| Compound | Symmetry | System | Functional | Result |
|---|---|---|---|---|
| Sr2Pd2Zn3 | C2/m | (110) surface, 11.4 Å film | GGA-PBEsol | work function φ 2.8 eV |
| BaCuCoF₆ | C2, monoclinic | (100) surface, 5.6 Å film | HSE | largest on-site spin moment 2.741 Bohr magnetons |
| V₅Al₃ | I4/mmm, tetragonal | (100) surface, 7.3 Å film | r²SCAN | D(E) averaged from about 0.2 eV below to about 0.2 eV above E_F 0.815 states/eV per atom |
| Nb₂CrFe₃ | P6₃/mmc, hexagonal | (101̄0) surface, 12.5 Å film | MACE-MPA-0 (machine-learned potential) | surface energy γ 2.5 J/m2 |